When TiCl on Al(CH3)-covered, Al-terminated Al3Ti(110) (Al(CH3) coverage 5.7 nm⁻²) (1.4 nm² cell) is calculated with rev-vdW-DF2 (remark: the layer has a lower arrangement that the search missed; the search may have missed a lower arrangement of the layer), the shortest bond from adsorbate Ti to surface Al is 2.71 Å, the shortest bond from adsorbate Ti to surface Ti is 2.73 Å, the shortest bond from adsorbate Cl to surface Al is 2.43 Å and the Ti-Cl bond length within the adsorbate is 2.42 Å.